Task: estimate the DD-PBE0 on HSE06 geometries result for a vacancy of Ga next to a vacancy of N in wurtzite GaN (P63mc) (charge +1, spin 1/2, about C1 symmetry, nucleus: Ga with 4 N at 1.93 to 1.96 Å, 1.93 Å from the atom with the most spin) (remark: the isotropic part lacks core polarization).
Answer: isotropic hf interaction constant a of ⁶⁹Ga -94.0 MHz and dipolar hyperfine coupling T(⁶⁹Ga) (A∥ = A_iso + 2T) 0.85 MHz